1. MgCd₃Se₂Te₂ in No. 35: TASK theoretical minimum direct band gap 2.291 eV
2. MgLu₂GeO₆ in No. 146: TASK theoretical minimum direct band gap 6.312 eV